InAlP2 (P-4m2) with Mg on 3.12% of the In sites (3.4×10²⁰ cm⁻³) (ordered alloy, periodic array of neutral dopants, at the undoped r2SCAN lattice, no spin-orbit coupling) was studied in LAK on r2SCAN geometries (remark: not checked against measurements), where its E_C at 0.21 of ΓZ minus E_CBM (undoped host) equals 0.137 eV, its shift on doping of the conduction valley located 0.21 of the way from Γ to Z relative to the conduction band minimum equals -0.006 eV, its R electron valley energy relative to the conduction band bottom in the undoped host equals 0.323 eV and its change upon doping in the energy offset of the R conduction valley from the CBM equals 0.001 eV.